DFT results

LDA predicts that an In-for-Ag substitution in wurtzite-stannite Ag2HgSnSe4 (1 of 8 replaced) (remark: doubtful: it includes the strain energy of another functional's geometry) has an energy of substitution of 0.18 eV.
PBEsol predicts that BaGa4O7 (P63/m, no. 176) has a hole effective mass mh* harmonically averaged over directions of 1.719 m₀, a Voigt–Reuss–Hill shear modulus of 65.76 GPa, a VRH-averaged elastic modulus E of 170.9 GPa, a second-order elastic constant C11 of 235.4 GPa, a second-order elastic constant C12 of 113.4 GPa and a second-order elastic constant C13 of 80.57 GPa.
rVV10 predicts that InGaSTe (P-3m1, no. 164) has an incompressibility of 28 GPa.
As measured, undoped Cu2HgGeS4 (high-temperature orthorhombic, Pmn21) has a band gap of 1.6 eV. r2SCAN+D3(BJ)-ATM predicts that a Te-for-S substitution in stannite Cu2HgGeS4 (I-42m, no. 121) (1 of 16 replaced) has a theoretical largest energy gap near the Fermi level of 0.243 eV and a theoretical energy gap between occupied and unoccupied states of 0.243 eV.